Simulation summary

PbS in Cmcm was studied in r2SCAN shifted to the HSE06 gap+SOC, where its calculated onset above band gap equals 0.07 eV, its onset of direct absorption at 10 per μm equals 1.79 eV, its direct absorption at 589 nm equals 27 per μm and its efficiency of an ideal solar cell 0.5 μm thick by direct absorption equals 30.8 %. CsCmS4 in P4/nbm was studied in r2SCAN+rVV10 shifted to the HSE06 gap, where its calculated onset above band gap equals 0.71 eV, its onset of direct absorption at 10 per μm equals 3.26 eV, its direct absorption at 589 nm equals 0.00 per μm and its efficiency of an ideal solar cell 0.5 μm thick by direct absorption equals 5.1 %. NiVO4 in Cm was studied in r2SCAN+U shifted to the HSE06 gap, where its calculated onset above band gap equals 0.00 eV, its onset of direct absorption at 10 per μm equals 1.82 eV, its direct absorption at 589 nm equals 16 per μm and its efficiency of an ideal solar cell 0.5 μm thick by direct absorption equals 30.5 %. Li2EuGeSe2S2 in C2 was studied in r2SCAN shifted to the HSE06 gap, where its calculated onset above band gap equals 0.06 eV, its onset of direct absorption at 10 per μm equals 2.84 eV, its direct absorption at 589 nm equals 2.4 per μm and its efficiency of an ideal solar cell 0.5 μm thick by direct absorption equals 20.0 %.